[hybrid DFT (HSE06)] AgCuIn2TeS3 in Cm (remark: doubtful: it includes the strain energy of another functional's geometry): alloy formation enthalpy from the I-42m parent compounds AgCuIn2S4 and AgCuIn2Te4 = 23.25 meV atom⁻¹